Q: What does DFT-HSE06 give for Zn incorporated on the Pt sublattice (Zn_Pt) (next to 2 In and 10 Pt) in Pt5In intermetallic [P-62m] (1-in-30 replacement)?
A: The D(E) averaged from about 0.4 eV below to about 0.4 eV above E_F is 0.661 states/eV per atom.

Task: estimate the r²SCAN+D3(BJ) result for vanadium incorporated on the Zr sublattice in zirconium platinum selenide (ZrPt2Se6) [P-3m1] (1-in-4 replacement).
Answer: D(E) averaged from about 0.4 eV below to about 0.4 eV above E_F 0.198 states/eV per atom, spin polarisation near the Fermi level 45.58 %, net spin magnetization integrated over the cell 1.697 Bohr magnetons and maximum atom-resolved spin moment 1.794 Bohr magnetons

Task: estimate the DFT-r2SCAN result for half-Heusler YbPtSb (remark: doubtful).
Answer: D(E) averaged from about 0.4 eV below to about 0.4 eV above E_F 5.527 states/eV per atom

Task: estimate the vdW-DF-C09 result for Sb substituting for Si in Li4Pt3Si [R32] (1 in 4).
Answer: D(E) averaged from about 0.4 eV below to about 0.4 eV above E_F 0.265 states/eV per atom

Q: What does HSE06+D3(BJ) give for Te incorporated on the S sublattice (Te_S) (site 1 of 2) in Hf2TaS4Se2 [P-3m1] (Te doping level: 25%)?
A: The D(E) averaged from about 0.4 eV below to about 0.4 eV above E_F is 0.280 states/eV per atom.

Q: What does DFT-HSE06 give for a neutral H interstitial in Pd3AgCu2 [P4/mmm] (24-atom cell)?
A: The D(E) averaged from about 0.4 eV below to about 0.4 eV above E_F is 0.268 states/eV per atom.

Q: What does DFT-r2SCAN give for a neutral In-on-Al antisite (site 3 of 5) in InAl5P3As3 [P3m1] (36-atom cell)?
A: The D(E) averaged from about 0.4 eV below to about 0.4 eV above E_F is 0.214 states/eV per atom.

Task: estimate the DFT-PBEsol result for a neutral Ni-on-Pt antisite defect (Ni_Pt) in Hf3Pt2NiAl3 intermetallic [P31m] (periodic cell with 27 atoms).
Answer: D(E) averaged from about 0.4 eV below to about 0.4 eV above E_F 0.388 states/eV per atom

Task: estimate the DFT-PBEsol result for V11Fe [C2/m].
Answer: D(E) averaged from about 0.4 eV below to about 0.4 eV above E_F 1.335 states/eV per atom

Task: estimate the DFT-PBEsol result for Si substituting for Ge in Cr3GeC [Cmcm] (1 in 6).
Answer: D(E) averaged from about 0.4 eV below to about 0.4 eV above E_F 1.010 states/eV per atom, spin polarisation near the Fermi level 4.01 % and maximum atom-resolved spin moment 0.625 Bohr magnetons

Q: What does rev-vdW-DF2 give for a neutral Zn-on-Ti antisite (site 3 of 3) in Ti5Ir6Zn [C2/m] (24-atom cell)?
A: The D(E) averaged from about 0.4 eV below to about 0.4 eV above E_F is 0.552 states/eV per atom.

Task: estimate the r²SCAN+SOC result for scandium gallium germanide (Sc4Ga3Ge) [Pmm2].
Answer: D(E) averaged from about 0.4 eV below to about 0.4 eV above E_F 0.660 states/eV per atom